DFT results

Q: What does r²SCAN + SOC give for NaTl₂YCl₆ (R3̄, no. 148)?
A: The valence spin splitting is 0.00 meV, the valence spin splitting coefficient α is 0.00 eV Å, the conduction spin splitting is 0.00 meV and the conduction spin splitting coefficient α is 0.00 eV Å.

Q: What does r²SCAN+rVV10 give for PtS₂ (R3̄m, no. 166)?
A: The nearest neighbours (Pt–S) is 2.39 Å.